Calculations on gaseous InCl(NH2)2 (name: diamidochloroindium) with ωB97M-V without VV10//ωB97X-D3(BJ) yield a total dipole moment of 3.33 D.